Computed values

Within LC-ωPBE-D3(BJ)/SMD//B3LYP-D4, the cleavage of the Ga–P bond by H$_3$PO$_4$ in water for the Ga(OH)$_2$(H$_2$O)-PH$_2$ cluster model of GaP (3 further explicit waters, etchant at 1 mol/L, a path on which the metal first binds the new group) (remark: this method missed its lab check; the change with temperature is unreliable; the metal has fewer neighbors than in many solids, so may react far more easily than its film; the metal may hold too few waters; ωB97M-V's barriers on metals are below measured ones) is found to have a log10 of the Eyring rate constant per bond (s⁻¹) at 80 °C and 1 M etchant of 4.2 and a log10 of the Eyring rate constant per bond (s⁻¹) at 160 °C and 1 M etchant of 5.7. Within DLPNO-CCSD(T)/CBS//B3LYP-D4 plus ωB97M-V/SMD solvation, the aqueous cleavage of the Si-H bond of Si(SiH3)(NH2)(OH)-H (a cluster model of silicon with nitrogen) by F⁻ (3 further explicit waters, etchant at 1 mol/L, associative path) (remark: this method missed its lab check; the change with temperature is unreliable) is found to have a log10 of the Eyring rate constant per bond (s⁻¹) at 80 °C and 1 M etchant of -0.7. Within ωB97M-V/C-PCM//B3LYP-D4, the aqueous cleavage of the Ti-O bond of Ti(OH)2F-OTi(OH)3 (a cluster model of TiO2) by HF with H3O⁺ (3 further explicit waters, etchant at 1 mol/L, its parts already together, a path on which the metal first binds the new group) (remark: this method missed its lab check; the change with temperature is unreliable; the metal has fewer neighbors than in many solids, so may react far more easily than its film; the metal may hold too few waters; ωB97M-V's barriers on metals are below measured ones; forms with a further bridge, which can be much lower, were left out) is found to have a log₁₀(k$_{TST}$/s⁻¹) per bond (80 °C, [preassociated etchant] = 1 M) of 2.5. Within DLPNO-CCSD(T)/CBS//B3LYP-D4 plus ωB97M-V/SMD solvation, Ge–Si oxidation by HO$_2$⁻(aq) in SiGe modeled as the Ge(SiH$_3$)(OH)$_2$-SiH$_3$ cluster (1 further explicit water, etchant at 1 mol/L, multistep oxidation) (remark: this method missed its lab check; the change with temperature is unreliable; with so few waters the separated reactants lie too high, so the etchant seems too reactive; ωB97M-V's barriers for Ge and SiGe are far above those from measured etch rates) is found to have a log10 of the Eyring rate constant per bond (s⁻¹) at 80 °C and 1 M etchant of 8.2. Within LC-ωPBE-D3(BJ)/SMD//B3LYP-D4, the aqueous cleavage of the B-N bond of B(OH)2-NHB(NH2)2 (a cluster model of boron nitride) by HF with H3O⁺ (3 further explicit waters, etchant at 1 mol/L, its parts already together, associative path) (remark: this method missed its lab check; the change with temperature is unreliable) is found to have a log₁₀(k$_{TST}$/s⁻¹) per bond (80 °C, [preassociated etchant] = 1 M) of 6.7. Si–N bond rupture upon HCl attack on the silicon nitride model compound Si(NH$_2$)$_3$-N(SiH$_3$)$_2$ in aqueous media (3 further explicit waters, etchant at 1 mol/L, its parts already together, direct path with no adduct) was studied in r2SCAN-D4/SMD//B3LYP-D4 (remark: this method missed its lab check; the change with temperature is unreliable; probably overstates the barrier, as another protonated group would leave first; ωB97M-V's Si-N barriers are far below those from measured etch rates), where its log₁₀(k$_{TST}$/s⁻¹) per bond (80 °C, [preassociated etchant] = 1 M) equals -12.2. Si–N bond rupture upon H$_3$PO$_4$ attack on the silicon nitride model compound Si(NH$_2$)$_2$F-NHSiH$_3$ in aqueous media (2 further explicit waters, etchant at 1 mol/L, associative path) was studied in PBE0-D3(BJ)/SMD//B3LYP-D4 (remark: this method missed its lab check; the change with temperature is unreliable; probably overstates the barrier, as another protonated group would leave first; ωB97M-V's Si-N barriers are far below those from measured etch rates), where its log10 of the Eyring rate constant per bond (s⁻¹) at 80 °C and 1 M etchant equals 9.5 and its log10 of the Eyring rate constant per bond (s⁻¹) at 160 °C and 1 M etchant equals 9.7. Si–C scission (cluster: Si(OH)$_3$-CH$_3$, model for: low-k OSG, etchant: aq. OH⁻) (3 further explicit waters, etchant at 1 mol/L, associative path) was studied in ωB97M-V/C-PCM//B3LYP-D4 (remark: this method missed its lab check; the change with temperature is unreliable), where its log10 of the Eyring rate constant per bond (s⁻¹) at 80 °C and 1 M etchant equals -5.6. the aqueous oxidation of the Ge-Si bond of GeH-Si at a corner of a ten-atom cage cut from silicon and capped with H, as on a (111) face, with Si elsewhere (a cluster model of SiGe) by H2O2 (3 further explicit waters, etchant at 1 mol/L, multistep oxidation) was studied in r2SCAN-D4/SMD//B3LYP-D4 (remark: this method missed its lab check; the change with temperature is unreliable; ωB97M-V's barriers for Ge and SiGe are far above those from measured etch rates), where its log10 of the Eyring rate constant per bond (s⁻¹) at 80 °C and 1 M etchant equals -0.7. the aqueous cleavage of the B-O bond of B(OH)2-OSi(OH)3 (a cluster model of borosilicate glass) by water (helped by NH4⁺) (3 further explicit waters, etchant at 1 mol/L, associative path) was studied in r2SCAN-D4/SMD//B3LYP-D4 (remark: this method missed its lab check; the change with temperature is unreliable), where its log10 of the Eyring rate constant per bond (s⁻¹) at 80 °C and 1 M etchant equals 3.3. Within ωB97M-V/C-PCM//B3LYP-D4, HF attack on GeF$_3$-H with Ge–H cleavage in water (3 further explicit waters, etchant at 1 mol/L, associative path) (remark: this method missed its lab check; the change with temperature is unreliable; ωB97M-V's barriers for Ge and SiGe are far above those from measured etch rates) is found to have a log10 of the Eyring rate constant per bond (s⁻¹) at 80 °C and 1 M etchant of -0.9. the aqueous cleavage of the Si-F bond of Si(OH)F2-F by water (3 further explicit waters, in pure water, associative path) was studied in DLPNO-CCSD(T)/CBS//B3LYP-D4 plus ωB97M-V/SMD solvation (remark: this method missed its lab check; the change with temperature is unreliable), where its decadic logarithm of the Eyring–Polanyi rate per bond in s⁻¹ at 80 °C in neat water equals 4.9 and its decadic logarithm of the Eyring–Polanyi rate per bond in s⁻¹ at 160 °C in neat water equals 4.9. Within ωB97M-V/C-PCM//B3LYP-D4, the aqueous cleavage of the Si-N bond of Si(NH2)3-N(SiH3)2 (a cluster model of silicon nitride) by HO2⁻ (keeping its O-O bond) (3 further explicit waters, etchant at 1 mol/L, associative path) (remark: this method missed its lab check; the change with temperature is unreliable; ωB97M-V's Si-N barriers are far below those from measured etch rates) is found to have a log10 of the Eyring rate constant per bond (s⁻¹) at 80 °C and 1 M etchant of -0.1. Within LC-ωPBE-D3(BJ)/SMD//B3LYP-D4, the breaking of the Si–N bond by two molecules of aqueous HF in a Si(NH$_2$)$_3$-NH$_2$ cluster representing silicon nitride (3 further explicit waters, etchant at 1 mol/L, its parts already together, associative path) (remark: this method missed its lab check; the change with temperature is unreliable; ωB97M-V's Si-N barriers are far below those from measured etch rates) is found to have a log₁₀(k$_{TST}$/s⁻¹) per bond (80 °C, [preassociated etchant] = 1 M) of 6.1. the aqueous cleavage of the Si-O bond of Si((CH2)3NH2)(OH)2-OSiH3 (a cluster model of a low-k film or a silane's monolayer) by HF (3 further explicit waters, etchant at 1 mol/L, associative path) was studied in r2SCAN-D4/SMD//B3LYP-D4 (remark: this method missed its lab check; the change with temperature is unreliable), where its log10 of the Eyring rate constant per bond (s⁻¹) at 80 °C and 1 M etchant equals 4.6. Within r2SCAN-D4/SMD//B3LYP-D4, the aqueous cleavage of the Si-O bond of Si(OCH3)2(CH=CH2)-OCH3 by OH⁻ (3 further explicit waters, etchant at 1 mol/L, associative path) (remark: this method missed its lab check; the change with temperature is unreliable) is found to have a log10 of the Eyring rate constant per bond (s⁻¹) at 80 °C and 1 M etchant of 1.5. Within PBE0-D3(BJ)/SMD//B3LYP-D4, the oxidation of the silicon model compound Si(SiH$_3$)(OH)$_2$–H at the Si–H bond with HO$_2$⁻ in water (3 further explicit waters, etchant at 1 mol/L, multistep oxidation) (remark: this method missed its lab check; the change with temperature is unreliable) is found to have a log10 of the Eyring rate constant per bond (s⁻¹) at 80 °C and 1 M etchant of 4.8. the reaction of the GaN model cluster Ga(OH)$_2$(H$_2$O)-NHGa(OH)$_2$(H$_2$O) with two molecules of HF in water that breaks the Ga–N bond (3 further explicit waters, etchant at 1 mol/L, its parts already together, a path on which the metal first binds the new group) was studied in r2SCAN-D4/SMD//B3LYP-D4 (remark: this method missed its lab check; the change with temperature is unreliable; rough, as its top isn't a saddle; the metal has fewer neighbors than in many solids, so may react far more easily than its film; the metal may hold too few waters; ωB97M-V's barriers on metals are below measured ones; forms with a further bridge, which can be much lower, were left out), where its log₁₀(k$_{TST}$/s⁻¹) per bond (80 °C, [preassociated etchant] = 1 M) equals 2.8. Within r2SCAN-D4/SMD//B3LYP-D4, the aqueous cleavage of the Si-C bond of Si(OH)3-CH2SiH3 (a cluster model of SiC or SiCO) by HF with H3O⁺ (3 further explicit waters, etchant at 1 mol/L, its parts already together, dissociative path) (remark: this method missed its lab check; the change with temperature is unreliable) is found to have a log₁₀(k$_{TST}$/s⁻¹) per bond (80 °C, [preassociated etchant] = 1 M) of -8.7. Within PBE0-D3(BJ)/SMD//B3LYP-D4, the aqueous oxidation of the Si-Si bond of Si(BH3⁻)(SiH3)(OH)-SiH3 (a cluster model of silicon with boron) by HO2⁻ (3 further explicit waters, etchant at 1 mol/L, multistep oxidation) (remark: this method missed its lab check; the change with temperature is unreliable; continuum solvation is poor at so high a charge) is found to have a log10 of the Eyring rate constant per bond (s⁻¹) at 80 °C and 1 M etchant of 3.4. the aqueous cleavage of the Si-O bond of Si(OH)3-OSiH3 (a cluster model of SiO2) by water (helped by NH4⁺) (3 further explicit waters, etchant at 1 mol/L, associative path) was studied in PBE0-D3(BJ)/SMD//B3LYP-D4 (remark: this method missed its lab check; the change with temperature is unreliable), where its log10 of the Eyring rate constant per bond (s⁻¹) at 80 °C and 1 M etchant equals -1.1. the aqueous cleavage of the Si-H bond of Si(SiH3)(SnH3)(OH)-H (a cluster model of SiGeSn) by HF2⁻ (3 further explicit waters, etchant at 1 mol/L, direct path with no adduct) was studied in LC-ωPBE-D3(BJ)/SMD//B3LYP-D4 (remark: this method missed its lab check; the change with temperature is unreliable; a lower path may exist), where its log10 of the Eyring rate constant per bond (s⁻¹) at 80 °C and 1 M etchant equals -7.5. the aqueous cleavage of the B-O bond of B(OH)2-OH by H2O2 (keeping its O-O bond) (3 further explicit waters, etchant at 1 mol/L, associative path) was studied in r2SCAN-D4/SMD//B3LYP-D4 (remark: this method missed its lab check; the change with temperature is unreliable), where its log10 of the Eyring rate constant per bond (s⁻¹) at 80 °C and 1 M etchant equals 4.4. the aqueous cleavage of the Si-O bond of Si(OSiH3)F2-OSiH3 (a cluster model of SiO2) by water (helped by acetic acid) (3 further explicit waters, etchant at 1 mol/L, associative path) was studied in ωB97M-V/C-PCM//B3LYP-D4 (remark: this method missed its lab check; the change with temperature is unreliable), where its log10 of the Eyring rate constant per bond (s⁻¹) at 80 °C and 1 M etchant equals 2.6. the splitting of the Si–O linkage of Si(NH$_2$)(OH)$_2$-OSiH$_3$ (a molecular model of silicon oxynitride) by a molecule of H$_3$PO$_4$ in aqueous media (3 further explicit waters, etchant at 1 mol/L, associative path) was studied in LC-ωPBE-D3(BJ)/SMD//B3LYP-D4 (remark: this method missed its lab check; the change with temperature is unreliable; probably overstates the barrier, as another protonated group would leave first), where its log10 of the Eyring rate constant per bond (s⁻¹) at 80 °C and 1 M etchant equals 2.7 and its log10 of the Eyring rate constant per bond (s⁻¹) at 160 °C and 1 M etchant equals 4.6. Within LC-ωPBE-D3(BJ)/SMD//B3LYP-D4, the aqueous cleavage of the B-O bond of [B(OH)2F-OSiH3]⁻ (a cluster model of borosilicate glass) by water (helped by H3PO4) (3 further explicit waters, etchant at 1 mol/L, dissociative path) (remark: this method missed its lab check; the change with temperature is unreliable) is found to have a log10 of the Eyring rate constant per bond (s⁻¹) at 80 °C and 1 M etchant of 6.2 and a log10 of the Eyring rate constant per bond (s⁻¹) at 160 °C and 1 M etchant of 5.6. the aqueous cleavage of the Si-O bond of Si(OH)2-O in the ring Si(OH)2O(Si(OH)2O)3 (a cluster model of SiO2) by HF (3 further explicit waters, etchant at 1 mol/L, associative path) was studied in r2SCAN-D4/SMD//B3LYP-D4 (remark: this method missed its lab check; the change with temperature is unreliable), where its log10 of the Eyring rate constant per bond (s⁻¹) at 80 °C and 1 M etchant equals 4.5. the aqueous cleavage of the Si-Ge bond of SiH2(OH)-GeH3 (a cluster model of SiGe) by water (3 further explicit waters, in pure water, associative path) was studied in LC-ωPBE-D3(BJ)/SMD//B3LYP-D4 (remark: this method missed its lab check; the change with temperature is unreliable; ωB97M-V's barriers for Ge and SiGe are far above those from measured etch rates), where its decadic logarithm of the Eyring–Polanyi rate per bond in s⁻¹ at 80 °C in neat water equals -3.4 and its decadic logarithm of the Eyring–Polanyi rate per bond in s⁻¹ at 160 °C in neat water equals -2.0. Within ωB97M-V/C-PCM//B3LYP-D4, Si–O bond cleavage in Si(OH)$_3$-OSi(OH)$_3$ (a cluster model of SiO$_2$) by OH⁻ in aqueous solution (3 further explicit waters, etchant at 1 mol/L, associative path) (remark: this method missed its lab check; the change with temperature is unreliable) is found to have a log10 of the Eyring rate constant per bond (s⁻¹) at 80 °C and 1 M etchant of 5.9. the aqueous cleavage of the B-O bond of [BF3-OH]⁻ by HF with H3O⁺ (3 further explicit waters, etchant at 1 mol/L, its parts already together, direct path with no adduct) was studied in PBE0-D3(BJ)/SMD//B3LYP-D4 (remark: this method missed its lab check; the change with temperature is unreliable), where its log₁₀(k$_{TST}$/s⁻¹) per bond (80 °C, [preassociated etchant] = 1 M) equals -1.2. Ge-Ge bond cleavage in Ge(GeH$_3$)$_3$-GeH$_3$ (a cluster model of germanium) by HF$_2$⁻ in aqueous solution (3 further explicit waters, etchant at 1 mol/L, direct path with no adduct) was studied in LC-ωPBE-D3(BJ)/SMD//B3LYP-D4 (remark: this method missed its lab check; the change with temperature is unreliable; ωB97M-V's barriers for Ge and SiGe are far above those from measured etch rates), where its log10 of the Eyring rate constant per bond (s⁻¹) at 80 °C and 1 M etchant equals -16.5. the aqueous cleavage of the Si-O bond of Si(CH3)3-OSiH3 (a cluster model of a low-k organosilicate) by water (helped by ethylenediamine) (3 further explicit waters, etchant at 1 mol/L, associative path) was studied in LC-ωPBE-D3(BJ)/SMD//B3LYP-D4 (remark: this method missed its lab check; the change with temperature is unreliable), where its log10 of the Eyring rate constant per bond (s⁻¹) at 80 °C and 1 M etchant equals -1.8.